r2SCAN+U+rVV10 predicts that (NH4)2MnF6 (space group P63mc, No. 186) has a 2p orbital population per F atom (occupied states) of 5.6 and a centre of gravity of the occupied F 2p states with respect to the top of the valence band of -1.55 eV.
DFT (r2SCAN) predicts that Y5Ru3Ga2 (space group I213, No. 199) has a Re(ε) at 633 nm of 7.8 and an optical dielectric constant (imaginary part, 633 nm) of 22.
r2SCAN+rVV10 predicts that GaCr2Te4 (space group Fd-3m) has an enthalpy of formation of -0.41 eV per atom.
DFT (r2SCAN) predicts that TaFeRh6 (space group P4/mmm, No. 123) has a calculated band gap of 0.00 eV.
r2SCAN+rVV10 shifted to the HSE06 gap predicts that K2MnZr2Se6 (space group C2/m, No. 12) has a refractive index along c* at a wavelength of 589 nm of 2.55, a refractive index for 589 nm light polarised at an angle of 22° to the a-axis of 3.51 and a RI at 589 nm (vibration direction 22° from b) of 3.80.
DFT (r2SCAN) predicts that Y2GaSi2 (space group C2/m, No. 12) has an absorptive part of the interband relative permittivity at 3 eV of 15 and an absorptive part of the interband relative permittivity at 5 eV of 9.4.
DFT (r2SCAN) gives Sc4PtGaO (space group Cmcm, No. 63) a mean Bader atomic volume of scandium of 11.6 Å3, a mean Bader atomic volume of platinum of 35.7 Å3, a mean Bader atomic volume of gallium of 32.8 Å3 and a mean Bader atomic volume of oxygen of 11.8 Å3.
DFT (r2SCAN) predicts that SrCu10In (space group Pmmm) has an average Sr Bader charge of 1.34 e, an average Cu Bader charge of -0.19 e and an average In Bader charge of 0.52 e.
DFT (r2SCAN) predicts that YZr2Ir3 (space group P4/mmm, No. 123) has a free-carrier plasma energy without interband screening of 4.72 eV, a lowest principal unscreened plasma frequency of 4.36 eV, a lowest plasmon frequency of 13.54 eV, a localized surface plasmon resonance quality factor −ε1/ε2 at 633 nm of 0.01, a solar absorptance of an opaque sample of 43 % and a daylight transmission at 10 nm thickness of 30 %.
DFT (r2SCAN) predicts that Ti3ZnGa2 (space group P4/mmm, No. 123) has a ρλ figure of merit along the worst transport axis of 37.7 ×10⁻¹⁶ Ω m².
r2SCAN+rVV10 predicts that C9H7BrN2O (space group P21/c) has a mean Bader atomic volume of carbon of 9.6 Å3, a mean Bader atomic volume of hydrogen of 6.2 Å3, a mean Bader atomic volume of oxygen of 16.5 Å3, a mean Bader atomic volume of nitrogen of 15.9 Å3 and a mean Bader atomic volume of bromine of 37.9 Å3.
DFT (r2SCAN) gives Ca2Bi2O2S3 (space group C2/m, No. 12) an energy spacing of the two uppermost valence bands of 1.07 eV.